HSE06 gives Ir2Zr2Ca in I4/mmm, no. 139 ((001) biaxial strain, ε = +1.5%) a mean atomic volume of 22.6 Å3/atom.
MACE-MPA-0 (machine-learned potential) predicts that M-TaYO4 (P = 1.5 GPa) has a lowest Γ-point phonon frequency excluding acoustic modes (imaginary reported as negative) of 108.2 cm^-1.